First-principles data

Calculations on RhNiFeTa in Pmmm with DFT-r2SCAN yield an interband ε2 at 0.5 eV of 32, an interband ε2 at 0.75 eV of 29, an interband ε2 at 1 eV of 24, an interband ε2 at 1.25 eV of 26, an interband ε2 at 1.5 eV of 32 and an interband ε2 at 2 eV of 40. With DFT-r2SCAN, we obtain for AgCu₇ in P4/mmm an interband ε2 at 0.5 eV of 12, an interband ε2 at 0.75 eV of 3.3, an interband ε2 at 1 eV of 1.3, an interband ε2 at 1.25 eV of 0.60, an interband ε2 at 1.5 eV of 0.35 and an interband ε2 at 2 eV of 7.0. With DFT-r2SCAN, we obtain for Cu₂MgCaGe₂ in P3̄m1 an interband ε2 at 0.5 eV of 36, an interband ε2 at 0.75 eV of 25, an interband ε2 at 1 eV of 18, an interband ε2 at 1.25 eV of 15, an interband ε2 at 1.5 eV of 14 and an interband ε2 at 2 eV of 6.2. Calculations on AuSc₄C₂S in P6̄m2 with DFT-r2SCAN yield an interband ε2 at 3 eV of 12 and an interband ε2 at 5 eV of 7.0. Calculations on Sn₃Ga₃La₂ in Pmmm with DFT-r2SCAN yield an interband ε2 at 0.5 eV of 66, an interband ε2 at 0.75 eV of 58, an interband ε2 at 1 eV of 53, an interband ε2 at 1.25 eV of 45, an interband ε2 at 1.5 eV of 40 and an interband ε2 at 2 eV of 25. With DFT-r2SCAN, we obtain for RuTaAs in Pnma an interband ε2 at 0.5 eV of 32, an interband ε2 at 0.75 eV of 33, an interband ε2 at 1 eV of 33, an interband ε2 at 1.25 eV of 36, an interband ε2 at 1.5 eV of 36 and an interband ε2 at 2 eV of 28. Calculations on Ga₄Zn₅Mg₂ in Immm with DFT-r2SCAN yield an interband ε2 at 3 eV of 14 and an interband ε2 at 5 eV of 2.4. Calculations on Zn₅Pt₄Ni in P4/mmm with DFT-r2SCAN yield an interband ε2 at 0.5 eV of 31, an interband ε2 at 0.75 eV of 23, an interband ε2 at 1 eV of 18, an interband ε2 at 1.25 eV of 16, an interband ε2 at 1.5 eV of 17 and an interband ε2 at 2 eV of 15. With DFT-r2SCAN, we obtain for SnInCu₂ in Amm2 an interband ε2 at 3 eV of 11 and an interband ε2 at 5 eV of 4.9. With DFT-r2SCAN, we obtain for Sn₂InRh₂NiLa₃ in Amm2 an interband ε2 at 3 eV of 14 and an interband ε2 at 5 eV of 8.3. With r2SCAN+rVV10, we obtain for YLaSb₂ in R3̄m an interband ε2 at 3 eV of 11 and an interband ε2 at 5 eV of 9.3. Calculations on Sc5Pd4Sn in P4/mmm with DFT-r2SCAN yield an interband ε2 at 0.5 eV of 68, an interband ε2 at 0.75 eV of 34, an interband ε2 at 1 eV of 25, an interband ε2 at 1.25 eV of 20, an interband ε2 at 1.5 eV of 15 and an interband ε2 at 2 eV of 9.6. Calculations on ScIrPdIn in F-43m with DFT-r2SCAN yield an interband ε2 at 3 eV of 11 and an interband ε2 at 5 eV of 13. Calculations on Mg2Au2In in P4/mbm with DFT-r2SCAN yield an interband ε2 at 3 eV of 5.3 and an interband ε2 at 5 eV of 2.9. Calculations on PtBa₂Sb₃ in Fmmm with r2SCAN+rVV10 yield an interband ε2 at 3 eV of 9.8 and an interband ε2 at 5 eV of 6.0. With DFT-r2SCAN, we obtain for BaNi12P6 in R-3m an interband ε2 at 0.5 eV of 62, an interband ε2 at 0.75 eV of 43, an interband ε2 at 1 eV of 42, an interband ε2 at 1.25 eV of 25, an interband ε2 at 1.5 eV of 20 and an interband ε2 at 2 eV of 12.